Computed values

| formula | symmetry | functional | remark | formation energy [eV per atom] |
|---|---|---|---|---|
| orthorhombic barium trisulfide (BaS$_{3}$) | Aea2 | DFT-HSE06 | doubtful: two programs disagree under PBEsol | -1.2 |
| orthorhombic ordered W$_{1.5}$Mo$_{1.5}$Al | Pmm2 | PET-OMAD-S (machine-learned potential) | - | -0.1 |